Simulation summary

| Crystal | Symmetry | Functional | Energy separation between the two highest valence bands [eV] |
|---|---|---|---|
| Tl$_{2}$BeSnTe$_{4}$ | I$\bar{4}$2m | r²SCAN+rVV10 | 0.38 |
| Na$_{3}$VOS$_{3}$ | Cmc2$_{1}$ | DFT (r2SCAN) | 0.07 |